First-principles data

Within r2SCAN-L, ordered Ta0.75Nb0.25N [P-6m2] is found to have a formation energy of -1.29 eV per atom.
Within MS2, BaAgBiS3 [P21/m] (remark: doubtful: it includes the strain energy of another functional's geometry) is found to have a formation energy of -0.95 eV per atom.
Within N12, Zr2CuAl2 [P4/mbm] is found to have a formation energy of -0.37 eV per atom.
Within HSE06, Ga2PBi [I-42d] (remark: doubtful: it includes the strain energy of another functional's geometry) is found to have a formation energy of -0.22 eV per atom.
Within PET-MAD-S 1.6 (machine-learned potential), TaMo2N3 [R32] is found to have a formation energy of -0.73 eV per atom.
ordered SrZn2In0.5Ga0.5Ge [Amm2] was studied in HSE06, where its formation energy equals -0.38 eV per atom.
Within optPBE-vdW, ScNbO4 [C2/c] is found to have a formation energy of -3.32 eV per atom.
Within PBEsol, SnPd2Cu [Fm-3m] is found to have a formation energy of -0.42 eV per atom.
Within optB88-vdW, Ba2SrSc [P4mm] is found to have a formation energy of 0.20 eV per atom.
Within rVV10, Hf2ZrSe5Te [Cm] is found to have a formation energy of -1.20 eV per atom.
Within SG4, ordered Cd0.2Hg0.8S0.6Te0.4 [Cm] is found to have a formation energy of -0.16 eV per atom.
CsInTe2 [I-4m2] was studied in WC, where its formation energy equals -0.73 eV per atom.
Within r²SCAN, Mg3Ti2 [R-3m] is found to have a formation energy of 0.06 eV per atom.
Within r2SCAN-L, CaYCu4 [F-43m] is found to have a formation energy of -0.12 eV per atom.
In experiments on MgCN2 (R-3m), the formation enthalpy is -60.3 kcal/mol (298 K). magnesium cyanamide (MgCN2) [R-3m] was studied in RPA@r2SCAN, where its formation energy equals -0.67 eV per atom.
Within HSE06, Ti4NiPd [P4/mmm] is found to have a formation energy of -0.39 eV per atom.
Al7P2As3Sb2 [R3m] was studied in PBEsol, where its formation energy equals -0.34 eV per atom.
Within PBEsol+D3, Ba4Bi2O [I4/mmm] is found to have a formation energy of -1.63 eV per atom.
Within PET-OMat-S (machine-learned potential), Mo4Al3 [I4/mmm] is found to have a formation energy of -0.20 eV per atom.
Within HSE06, Pb2Sn2SeSTe2 [Pm] is found to have a formation energy of -0.41 eV per atom.
Within HSE06, ordered ZnS0.5Se0.25Te0.25 [Amm2] is found to have a formation energy of -0.81 eV per atom.
Within r2SCAN+D3(BJ)-ATM, LaYIn2O6 [Pmn21] (remark: doubtful: it includes the strain energy of another functional's geometry) is found to have a formation energy of -2.85 eV per atom.
Within PET-OMat-S (machine-learned potential), Ti3Cd2 [R-3m] is found to have a formation energy of 0.10 eV per atom.
Within OFR2, ScPd4CuGa2 [P4/mmm] is found to have a formation energy of -0.63 eV per atom.